Calculated properties

trigonal Mn2FeHf3Sb6 (space group P-31m) by PBEsol+SOC (remark: doubtful: it includes the strain energy of another functional's geometry) -> mixing enthalpy with respect to P-3m1 MnHfSb2 and P-3m1 FeHfSb2 43.67 meV atom⁻¹
trigonal MnFe2Hf3Sb6 (space group P-31m) by LAK (remark: doubtful: it includes the strain energy of another functional's geometry) -> mixing enthalpy with respect to P-3m1 MnHfSb2 and P-3m1 FeHfSb2 144.3 meV atom⁻¹